When Ba6HfSn3O14 in Amm2 is calculated with r2SCAN meta-GGA, the density is 7.048 g/cm³, the mean distance to the nearest neighbour is 2.237 Å, the lattice constant a is 5.871 Å, the lattice constant b is 5.871 Å, the lattice constant c is 21.64 Å and the mean distance from the Sn site to its 6 nearest neighbours is 2.076 Å.
We ran r2SCAN meta-GGA on InSc4SeS2 in P2/m, #10 and found that its density is 4.532 g/cm³, its mean distance to the nearest neighbour is 2.658 Å, its lattice constant a is 6.701 Å, its lattice constant b is 3.705 Å, its lattice constant c is 6.799 Å and its β of the conventional cell is 108.1 °.
We ran r2SCAN meta-GGA on Lu3PBi2 in P-3m1, #164 and found that its density is 10.13 g/cm³, its mean distance to the nearest neighbour is 2.945 Å, its lattice constant a is 4.188 Å, its lattice constant c is 10.52 Å and its mean distance from the Lu site to its 6 nearest neighbours is 2.990 Å.
We ran DFT (PBEsol) on Ru2CoSb in Fm-3m, #225 and found that its density is 11.19 g/cm³, its mean distance to the nearest neighbour is 2.642 Å, its lattice constant a is 6.103 Å and its mean distance from the Co site to its 8 nearest neighbours is 2.642 Å.
When Co5Ru3 in Cmmm, #65 is calculated with r2SCAN meta-GGA, the density is 10.17 g/cm³, the mean distance to the nearest neighbour is 2.554 Å, the lattice constant a is 7.265 Å, the lattice constant b is 7.335 Å, the lattice constant c is 3.664 Å and the mean distance from the Co site to its 12 nearest neighbours is 2.581 Å.
When RhIrMoCo in Pmmm, #47 is calculated with r2SCAN meta-GGA, the density is 14.01 g/cm³, the mean distance to the nearest neighbour is 2.651 Å, the lattice constant a is 3.723 Å, the lattice constant b is 3.776 Å, the lattice constant c is 3.794 Å and the mean distance from the Co site to its 12 nearest neighbours is 2.662 Å.
When Ta3NbCo8Ga4 in Pm-3m (spins alternating (111) planes) is calculated with DFT (PBEsol), the density is 11.44 g/cm³ and the mean distance to the nearest neighbour is 2.536 Å.
We ran DFT (PBEsol) on MnCo3 in P-6m2, #187 (remark: doubtful) and found that its density is 9.495 g/cm³, its mean distance to the nearest neighbour is 2.401 Å, its lattice constant a is 2.447 Å, its lattice constant c is 7.813 Å and its mean distance from the Mn site to its 12 nearest neighbours is 2.420 Å.
We ran r2SCAN meta-GGA on CoB4O7 in Cmcm (spins alternating (001) planes) and found that its density is 3.917 g/cm³ and its mean distance to the nearest neighbour is 1.509 Å.
When wurtzite SnC in P63mc, #186 is calculated with r2SCAN meta-GGA, the density is 6.752 g/cm³, the mean distance to the nearest neighbour is 2.183 Å, the lattice constant a is 3.566 Å, the lattice constant c is 5.839 Å and the shortest distance from Sn to another atom is 2.183 Å.
We ran r2SCAN meta-GGA on AgZrMg2 in I4/mmm, #139 and found that its density is 5.072 g/cm³, its mean distance to the nearest neighbour is 2.952 Å, its lattice constant a is 4.967 Å, its lattice constant c is 13.15 Å and its mean distance from the Ag site to its 8 nearest neighbours is 2.928 Å.
We ran DFT (PBEsol) on SnZnAg2OTe3 in Cm, #8 and found that its density is 6.388 g/cm³, its mean distance to the nearest neighbour is 2.327 Å, its lattice constant a is 8.113 Å, its lattice constant b is 8.393 Å, its lattice constant c is 7.299 Å and its β of the conventional cell is 123.3 °.
When GaZnCoIr in F-43m, #216 is calculated with DFT (PBEsol), the density is 12.73 g/cm³, the mean distance to the nearest neighbour is 2.539 Å, the lattice constant a is 5.863 Å and the mean distance from the Co site to its 8 nearest neighbours is 2.539 Å.
When W2TiHfSi4 in Pmmm, #47 is calculated with r2SCAN meta-GGA, the density is 9.799 g/cm³, the mean distance to the nearest neighbour is 2.567 Å, the lattice constant a is 3.380 Å, the lattice constant b is 4.516 Å, the lattice constant c is 7.842 Å and the mean distance from the W site to its 12 nearest neighbours is 2.800 Å.
We ran r2SCAN meta-GGA on PtCo3Ga4 in R3 and found that its density is 10.35 g/cm³, its mean distance to the nearest neighbour is 2.406 Å, its lattice constant a is 6.660 Å, its lattice constant c is 8.150 Å and its mean distance from the Co site to its 13 nearest neighbours is 2.689 Å.
We ran r2SCAN meta-GGA on Fe10CoPd in P-1 and found that its density is 8.335 g/cm³, its mean distance to the nearest neighbour is 2.464 Å, its lattice constant a is 4.795 Å, its lattice constant b is 5.775 Å, its lattice constant c is 6.280 Å and its mean distance from the Pd site to its 8 nearest neighbours is 2.545 Å.
We ran r2SCAN meta-GGA on ordered InP0.5As0.5 in P-6m2, #187 and found that its density is 6.277 g/cm³ and its mean distance to the nearest neighbour is 2.796 Å.
When Al4W in I4/m, #87 is calculated with r2SCAN meta-GGA, the density is 6.417 g/cm³, the mean distance to the nearest neighbour is 2.652 Å, the lattice constant a is 6.524 Å, the lattice constant c is 3.548 Å and the mean distance from the W site to its 12 nearest neighbours is 2.773 Å. Experimentally, Al4W (Cm) has a density of 6.04 g/cm³ (X-ray).
When RhSn2 in Fm-3m is calculated with r2SCAN meta-GGA, the density is 8.847 g/cm³, the mean distance to the nearest neighbour is 2.748 Å, the lattice constant a is 6.346 Å and the mean distance from the Rh site to its 8 nearest neighbours is 2.748 Å. As measured, RhSn2 (CoGe2 type) has a density of 9.39 g/cm³ (low-temperature form).
We ran HSE06 hybrid DFT on YbLiTe2 in P4/mmm, #123 and found that its density is 6.620 g/cm³ and its mean distance to the nearest neighbour is 2.943 Å.
When Pd2W3 in I4/mmm, #139 is calculated with r2SCAN meta-GGA, the density is 16.60 g/cm³, the mean distance to the nearest neighbour is 2.697 Å, the lattice constant a is 2.697 Å and the mean distance from the W site to its 12 nearest neighbours is 2.803 Å.
We ran r2SCAN meta-GGA on ZnNi2Ti in P4/mmm, #123 and found that its density is 7.662 g/cm³, its mean distance to the nearest neighbour is 2.535 Å, its lattice constant a is 2.996 Å, its lattice constant c is 5.567 Å and its mean distance from the Zn site to its 14 nearest neighbours is 2.703 Å.
We ran r2SCAN meta-GGA on MnFe2Si in P4/mmm and found that its density is 6.860 g/cm³ and its mean distance to the nearest neighbour is 2.429 Å.
We ran DFT (PBEsol) on Ni4Mn4Fe in I4/mmm, #139 (remark: not the ground state; doubtful) and found that its density is 9.216 g/cm³, its mean distance to the nearest neighbour is 2.396 Å, its lattice constant a is 7.303 Å, its lattice constant c is 3.449 Å and its mean distance from the Mn site to its 12 nearest neighbours is 2.431 Å.
We ran HSE06+D3 on BiCdO2F in P21/m, #11 and found that its density is 7.496 g/cm³, its mean distance to the nearest neighbour is 2.126 Å, its lattice constant a is 5.339 Å, its lattice constant b is 4.099 Å, its lattice constant c is 7.553 Å and its β of the conventional cell is 93.52 °.
We ran r²SCAN+D3(BJ) on C7H6N4Se in P-1, #2 and found that its density is 1.905 g/cm³, its mean distance to the nearest neighbour is 1.235 Å, its lattice constant a is 3.828 Å, its lattice constant b is 8.350 Å, its lattice constant c is 12.50 Å and its mean distance from the Se site to its 2 nearest neighbours is 1.842 Å.
When Co4Fe3Pd in P-6m2 is calculated with DFT (PBEsol), the density is 9.347 g/cm³, the mean distance to the nearest neighbour is 2.481 Å, the lattice constant a is 5.057 Å, the lattice constant c is 4.088 Å and the mean distance from the Fe site to its 12 nearest neighbours is 2.515 Å.
We ran rVV10 on VZrHfS6 in Cm, #8 (AFM, alternating (110) planes) and found that its density is 4.438 g/cm³ and its mean distance to the nearest neighbour is 2.471 Å.
We ran HSE06+D3 on ordered MoS0.5Se1.5 in Cm, #8 and found that its density is 6.562 g/cm³ and its mean distance to the nearest neighbour is 2.466 Å.
We ran DFT (PBEsol) on HfZr2Ga4 in Immm and found that its density is 8.406 g/cm³, its mean distance to the nearest neighbour is 2.567 Å, its lattice constant a is 3.749 Å, its lattice constant b is 3.885 Å, its lattice constant c is 17.35 Å and its mean distance from the Zr site to its 7 nearest neighbours is 2.801 Å.
When TlSbF6 in R-3m (started as C2/m) is calculated with HSE06 hybrid DFT, the density is 5.053 g/cm³, the mean distance to the nearest neighbour is 2.039 Å, the lattice constant a is 7.892 Å, the lattice constant c is 8.044 Å and the shortest distance from Tl to another atom is 3.031 Å.
When ZnPb2MgS4 in I-4, #82 (under 2 GPa) is calculated with DFT (PBEsol), the density is 5.938 g/cm³, the mean distance to the nearest neighbour is 2.461 Å, the shortest distance from Pb to its first shell of neighbours is 2.831 Å and the longest distance from Pb to its first shell of neighbours is 2.882 Å.